Calculated properties

According to DFT-r2SCAN, CeSeF (P6$_{3}$/mmc) has an E$_{form}$ of -3.2 eV/atom.
At the r²SCAN+SOC level, CsCl-type CdLa (remark: doubtful: it includes the strain energy of another functional's geometry) shows an E$_{form}$ of -0.4 eV/atom.
At the DFT-r2SCAN level, In2CoNiSb2 (R3m) shows an E$_{form}$ of -0.1 eV/atom.
According to rev-vdW-DF2, WSn3S7Te (Pm) has an E$_{form}$ of -0.4 eV/atom.
According to rMS-RPBEl, Ti$_{6}$CuTeSe (P$\bar{6}$) (remark: doubtful: it includes the strain energy of another functional's geometry) has an E$_{form}$ of -0.5 eV/atom.
At the DFT-HSE06 level, zirconium platinum phosphide (Zr$_{3}$Pt$_{4}$P$_{4}$) (I$\bar{4}$2m) (remark: doubtful: it includes the strain energy of another functional's geometry) shows an E$_{form}$ of -1.0 eV/atom.
According to PET-MAD-S 1.6 (machine-learned potential), hafnium niobium boride (Hf$_{2}$NbB$_{6}$) (P6/mmm) has an E$_{form}$ of -1.0 eV/atom.
At the DFT-PBEsol level, Ru$_{2}$CuAl$_{2}$Ga intermetallic (I4/mmm) shows an E$_{form}$ of -0.5 eV/atom.
At the DFT-HSE06 level, hafnium ruthenium germanide (HfRu$_{4}$Ge$_{3}$) (Pmmm) (remark: doubtful: it includes the strain energy of another functional's geometry) shows an E$_{form}$ of -0.6 eV/atom.
At the DFT-HSE06 level, strontium copper sulfide (SrCuS$_{2}$) (P4/mmm) (remark: doubtful: it includes the strain energy of another functional's geometry) shows an E$_{form}$ of -1.1 eV/atom.
At the TM level, magnesium cadmium sulfide (MgCd$_{6}$S$_{7}$) (R3m) (remark: doubtful: it includes the strain energy of another functional's geometry) shows an E$_{form}$ of -0.7 eV/atom.
According to optB88-vdW, Pt$_{2}$AuSn$_{4}$ intermetallic (R$\bar{3}$m) (remark: doubtful: it includes the strain energy of another functional's geometry) has an E$_{form}$ of -0.4 eV/atom.
At the DFT-HSE06 level, Mn$_{2}$Fe$_{3}$Pt$_{2}$Ni$_{3}$ intermetallic (P4/mmm) (remark: not the ground state; doubtful: it includes the strain energy of another functional's geometry) shows an E$_{form}$ of -0.3 eV/atom.
According to BLYP, potassium cobalt telluride (K$_{2}$CoTe$_{2}$) (Ibam) (ferromagnetic configuration) (remark: doubtful: it includes the strain energy of another functional's geometry) has an E$_{form}$ of -0.6 eV/atom.
According to DFT (LDA), MnRhNiZn intermetallic (Pmmm) has an E$_{form}$ of -0.1 eV/atom.
At the PET-MAD-S 1.6 (machine-learned potential) level, Al$_{4}$GaN$_{4}$As (I$\bar{4}$m2) shows an E$_{form}$ of -1.0 eV/atom.
At the DFT-r2SCAN level, TaRuCu$_{3}$Pt intermetallic (Cm) (Cm site ordering, fraction of unlike pairs = 33%) shows an E$_{form}$ of -0.1 eV/atom.
At the SevenNet-0 (machine-learned potential) level, Y$_{6}$Sc$_{2}$CN (P4/mmm) shows an E$_{form}$ of -0.4 eV/atom.
At the PET-OMat-S (machine-learned potential) level, yttrium magnesium silicide (Y$_{2}$Mg$_{3}$Si$_{2}$) (C2/m) shows an E$_{form}$ of -0.5 eV/atom.
According to RPA@PBEsol, inverse Heusler Fe$_{2}$CoGe (remark: doubtful: it includes the strain energy of another functional's geometry) has an E$_{form}$ of -0.1 eV/atom.
At the r²SCAN+rVV10 level, NbMnRhAl intermetallic (F$\bar{4}$3m) shows an E$_{form}$ of -0.5 eV/atom.
According to DFT-r2SCAN, La$_{3}$Hg$_{2}$Sn$_{4}$ intermetallic (C2/m) has an E$_{form}$ of -0.7 eV/atom.
According to DFT-r2SCAN, Fe$_{2}$Ru$_{9}$Pd intermetallic (P4/mmm) (remark: doubtful) has an E$_{form}$ of 0.2 eV/atom.
According to vdW-DF, GeSnSeTe (P63mc) (remark: doubtful: it includes the strain energy of another functional's geometry) has an E$_{form}$ of -0.1 eV/atom.
According to PET-OMAD-S (machine-learned potential), SrRu$_{2}$GeAs (Fmm2) (atomic ordering with Fmm2 symmetry) has an E$_{form}$ of -0.6 eV/atom.
At the PET-MAD-S 1.6 (machine-learned potential) level, Mg$_{4}$ZnSe$_{2}$Te$_{3}$ (Cm) shows an E$_{form}$ of -1.1 eV/atom.
At the DFT-r2SCAN level, lanthanum arsenate (I4$_{1}$/a) shows an E$_{form}$ of -2.6 eV/atom. When LaAsO4 (P21/c) is measured, the formation enthalpy is -1556.9 kJ/mol, or -2.6894 eV/atom (298 K).
At the MACE-MPA-0 (machine-learned potential) level, Pd$_{5}$Au intermetallic (Cmmm) shows an E$_{form}$ of 0.0 eV/atom.
At the DFT-HSE06 level, Mg6RuS6O2 (I4/mmm) shows an E$_{form}$ of -1.4 eV/atom.
At the DFT (LDA) level, CaPdF5 (Immm) (remark: doubtful: it includes the strain energy of another functional's geometry) shows an E$_{form}$ of -2.6 eV/atom.
At the DFT-HSE06 level, WMnFeAl intermetallic (F$\bar{4}$3m) (remark: doubtful: it includes the strain energy of another functional's geometry) shows an E$_{form}$ of 0.4 eV/atom.
At the optB88-vdW level, HfAuNi$_{4}$ intermetallic (F$\bar{4}$3m) (remark: doubtful: it includes the strain energy of another functional's geometry) shows an E$_{form}$ of -0.5 eV/atom.